Simulation summary

## Ga₃V₃N₈ (Pm)
DFT (r2SCAN) results
remark: doubtful
m_e*: 1.02 mₑ

## Lu₂AsPO₈ (I-4m2)
DFT (PBE) results
m_e*: 0.60 mₑ

## GeSi₂N₄ (Pm), +1.5% equibiaxial strain in (100)
GFN1-xTB (tight binding) results
m_e*: 0.80 mₑ

## In₆GaAlN₈ (P3m1)
DFT (PBE) results
m_e*: 0.05 mₑ

## Pb₃BrI₅ (P3m1)
DFT (LDA) results
m_e*: 0.40 mₑ

## cubic perovskite potassium metatantalate, (111) biaxial strain, ε_∥ = +2.4%, ε_⊥ = 0
DFT (PBE) results
remark: doubtful: the result may have an error that comes from the set-up or the analysis
m_e*: 0.43 mₑ
experiment: unstrained KTaO3 (perovskite, Pm-3m): electron mass 0.8 m_e (density-of-states, Seebeck coefficient)

## K2PdC2 (P-3m1), -1.5% biaxial strain in the (10-10) plane
DFT (PBEsol) results
remark: doubtful
m_e*: 0.34 mₑ

## InAlO₃ (R32)
DFT (LDA) results
m_e*: 0.27 mₑ

## GeSi11 (Cm), +3.6% biaxial strain in the (001) plane
GFN1-xTB (tight binding) results
remark: doubtful: the gap is so narrow that the bands may be inverted
m_e*: 0.39 mₑ

## ordered In₀.₅Al₀.₅P (R3m), +2% equibiaxial strain in (0001)
DFT (r2SCAN) results
remark: doubtful
m_e*: 0.14 mₑ

## SnSiO4 (P21), +1.5% uniaxial strain along [001]
DFT (r2SCAN) results
m_e*: 0.58 mₑ

## HfPtS₄ (P2/m)
DFT (LDA) results
m_e*: 0.43 mₑ

## Zn₃SSe₂ (Cmc2₁), -1.5% equibiaxial strain in (100)
DFT (r2SCAN) results
m_e*: 0.15 mₑ

## BaSrTi2O6 (I4mm), +4.5% uniaxial strain along [100], other dimensions held
DFT (PBEsol) results
m_e*: 0.60 mₑ

## ditantalum pentoxide (Ta₂O₅) (Pmm2)
DFT (PBEsol) results
m_e*: 0.56 mₑ

## GeTiO₄ (P-42₁m), +1.6% equibiaxial strain in (001)
GLLB-SC results
remark: doubtful: the differences between the cells may be largely numerical noise or rounding
m_e*: 2.01 mₑ

## WMoS₂Se₂ (Pm), -4.5% equibiaxial strain in (001)
revPBE results
remark: doubtful
m_e*: 0.42 mₑ

## In₂AlN₃ (Cmc2₁)
DFT (PBE) results
m_e*: 0.12 mₑ

## Sc₂InGaO₆ (R3), +3% [0001]/[11-20] shear strain
DFT (LDA) results
m_e*: 0.48 mₑ

## Sc₅InN₆ (Cmmm), (100) biaxial strain, ε_∥ = +1.5%, ε_⊥ = 0
optB88-vdW results
m_e*: 0.29 mₑ

## Mg₄As₂Se (P-6m2)
revTPSS results
m_e*: 0.14 mₑ

## 6H-carborundum (P6₃mc)
DFT (PBE) results
m_e*: 0.50 mₑ
experiment: electron mass 0.61 m_e (6H)

## Zn₂GeSiN₄ (Pc), -3% equibiaxial strain in (010)
DFT (PBEsol) results
m_e*: 0.28 mₑ

## titanium orthosilicate (TiSiO₄) (P-3m1), same cell size and shape as GeSiO₄
DFT (PBEsol) results
m_e*: 1.11 mₑ

## Y₃Sc₂Ga₃N₈ (Cm)
DFT (LDA) results
m_e*: 0.87 mₑ

## HfSnS3Se (P3m1), +1.2% uniaxial strain along [1-100]
DFT (PBE) results
remark: doubtful
m_e*: 0.45 mₑ

## ordered Sn₀.₁₂₅Si₀.₈₇₅C (R3m)
rSCAN results
m_e*: 0.45 mₑ

## B₂Nb₂SO₇ (Cm), -1% equibiaxial strain in (010)
DFT (PBE) results
m_e*: 2.13 mₑ

## γ-P3N5 (Imm2), -3.6% biaxial strain in the (001) plane
rSCAN results
m_e*: 1.26 mₑ

## InGa₅N₆ (Cm), +2% uniaxial strain parallel to [100]
PBE+D3(BJ) results
m_e*: 0.13 mₑ

## ZrSiC₂ (P6₃mc), -3% equibiaxial strain in (0001)
optB88-vdW results
m_e*: 0.51 mₑ

## LaAlInN3 (P3m1)
DFT (r2SCAN) results
m_e*: 0.51 mₑ